{"formula": "Ca3CoC4", "sg": "C2/m", "case": "-1% biaxial strain in the (100) plane", "xc": "PET-OMat-S (machine-learned potential)", "remark": "doubtful: it relaxed to a cell whose proportions differ from the given one's by over 8%", "cell volume per atom [Å³ per atom]": 15}
{"formula": "W2CoPt", "sg": "Pmm2", "xc": "r2SCAN+rVV10", "cell volume per atom [Å³ per atom]": 14}
{"formula": "Mg5Co", "sg": "P4/mmm", "xc": "SCAN", "cell volume per atom [Å³ per atom]": 19}
{"formula": "CsNaIn2Si2", "sg": "P4mm", "xc": "r2SCAN meta-GGA", "cell volume per atom [Å³ per atom]": 31}